r2SCAN+rVV10 predicts that Rb4MgF6 [R-3c, No. 167] has a shear modulus of 19 GPa and a Young's modulus of 48 GPa.
DFT (r2SCAN) gives Th3Pd2Ge4 [C2/m, No. 12] a shear modulus of 56 GPa and a Young's modulus of 145 GPa.
r2SCAN+U+rVV10 predicts that Cu3O2(O2) [P-1] has a shear modulus of 46 GPa and a Young's modulus of 123 GPa.
r2SCAN+D4 gives orthorhombic BiSbSe3 [Pnma, No. 62] a shear modulus of 14 GPa and a Young's modulus of 36 GPa.
r2SCAN+rVV10 gives Rb2TeS [R3m] a shear modulus of 6 GPa and a Young's modulus of 17 GPa.
r2SCAN+rVV10 predicts that CsK(SH)(SeH) [P2_1/m, No. 11] has a shear modulus of 5 GPa and a Young's modulus of 14 GPa.
DFT (r2SCAN) gives double perovskite Sr2AlSbO6 a shear modulus of 118 GPa and a Young's modulus of 290 GPa.
r2SCAN+rVV10 predicts that Cs2Cu2MgI3Br3 [P21/m] has a shear modulus of 7 GPa and a Young's modulus of 18 GPa.
DFT (r2SCAN) predicts that Ba4Ti11O26 [P1] has a shear modulus of 62 GPa and a Young's modulus of 161 GPa.
DFT (r2SCAN) predicts that Mg3ScHf8Ti4N16 [I4/mmm, No. 139] has a shear modulus of 193 GPa and a Young's modulus of 461 GPa.
r2SCAN+rVV10 predicts that YWB4 [Pbam, No. 55] has a shear modulus of 209 GPa and a Young's modulus of 482 GPa.
r2SCAN+rVV10 predicts that Ag2HfCl6 [P-31m, No. 162] has a shear modulus of 9 GPa and a Young's modulus of 26 GPa.
DFT (r2SCAN) gives Lu4Hf2C5 [P-3m1, No. 164] a shear modulus of 59 GPa and a Young's modulus of 151 GPa.
DFT (r2SCAN) predicts that MgPt(BO3)2 [R-3, No. 148] has a shear modulus of 92 GPa and a Young's modulus of 232 GPa.
DFT (r2SCAN) gives Mn3Al [I4/mmm, No. 139] a shear modulus of 72 GPa and a Young's modulus of 174 GPa.
r2SCAN+rVV10 gives Ba2Sb [I4/mmm, No. 139] a shear modulus of 17 GPa and a Young's modulus of 41 GPa.
r2SCAN+rVV10 predicts that LaY2O4 [R-3m, No. 166] has a shear modulus of 56 GPa and a Young's modulus of 148 GPa.
DFT (r2SCAN) gives TaRh6Zn5 [Cmmm, No. 65] a shear modulus of 84 GPa and a Young's modulus of 222 GPa.
DFT (r2SCAN) predicts that NiGeSi2P4 [I-42m, No. 121] has a shear modulus of 65 GPa and a Young's modulus of 163 GPa.
In experiments on Al2O3 (corundum, R-3c), the Young's modulus is 400 GPa (ceramic, sintered). In experiments on Al2O3 (phase not stated), the shear modulus is 154 GPa (ceramic). DFT-PBEsol predicts that Al2O3 [C2/c] has a shear modulus of 105 GPa and a Young's modulus of 265 GPa.
r2SCAN+U gives MgHfO3 [R3c] a shear modulus of 98 GPa and a Young's modulus of 247 GPa.
DFT (r2SCAN) predicts that V6O13 (hexavanadium tridecaoxide) [C2/m, No. 12] has a shear modulus of 74 GPa and a Young's modulus of 197 GPa.
r2SCAN+rVV10 gives Dy2NH2 [P-3m1, No. 164] a shear modulus of 84 GPa and a Young's modulus of 206 GPa.
DFT (r2SCAN) predicts that Ta33Ni7Si8 [I422] has a shear modulus of 116 GPa and a Young's modulus of 297 GPa.
DFT (r2SCAN) gives Ni3Mn2Mo3N8 [Cm, No. 8] a shear modulus of 139 GPa and a Young's modulus of 355 GPa.
DFT (r2SCAN) gives Er4RuOs [C2/c] a shear modulus of 29 GPa and a Young's modulus of 76 GPa.
r2SCAN+D4 predicts that GeSiSe4 [P21] has a shear modulus of 8 GPa and a Young's modulus of 20 GPa.
DFT (r2SCAN) predicts that ZnIn2Se4 (zinc indium selenide) [Fd-3m, No. 227] has a shear modulus of 25 GPa and a Young's modulus of 67 GPa.
DFT (r2SCAN) gives NiPd5 [P4/mmm, No. 123] a shear modulus of 65 GPa and a Young's modulus of 175 GPa.
r2SCAN+rVV10 predicts that Ag3F2 [P63/mmc] has a shear modulus of 21 GPa and a Young's modulus of 58 GPa.
r2SCAN+rVV10 gives Bi12TaO20 [I23] a shear modulus of 33 GPa and a Young's modulus of 83 GPa.
r2SCAN+rVV10 gives Rh5Bi8 [P-1, No. 2] a shear modulus of 22 GPa and a Young's modulus of 60 GPa.